First-principles data

WC gives Cd2ScIn3O8 [R-3m] (remark: doubtful: it includes the strain energy of another functional's geometry) an E_mix (ref. CdIn2O4 and CdSc2O4, both Fd-3m) of 20.15 meV atom⁻¹.